Simulation summary

We ran DFT (PBEsol) on Ni$_{14}$AlSi in P4/mmm and found that its mean spin polarization of the phonon-limited electrical conductivity is 77 %, its maximum current spin polarization in any direction (electron–phonon scattering only) is 83 %, its abs(mean current spin polarization), e–ph scattering only is 77 % and its electrical resistivity due to phonon scattering at 300 K along the least resistive direction is 7.74 uOhm cm.
When Fe$_8$Ga in I4/mmm is calculated with DFT (PBEsol), the mean spin polarization of the phonon-limited electrical conductivity is 83 %, the maximum current spin polarization in any direction (electron–phonon scattering only) is 85 %, the abs(mean current spin polarization), e–ph scattering only is 83 % and the electrical resistivity due to phonon scattering at 300 K along the least resistive direction is 19.45 uOhm cm.